First-principles data

formula	system	theory	remark	shortest Cu-Cu bond distance [angstrom]	max. Cu-Cu bond distance [angstrom]	copper–aluminum bond distance to the adsorbate [angstrom]
uncovered (100) face of copper	surface Cu atom (bonded to 8 Cu, and to Al of the adsorbate; level with the adsorbate-free surface's top heavy atom; one of 3 alike) beside the adsorbed product of the step AlMe3 → AlMe2* + Me*, coverage = 0.99/nm2	r2SCAN+rVV10	the product may have lower forms	2.48	2.55	2.54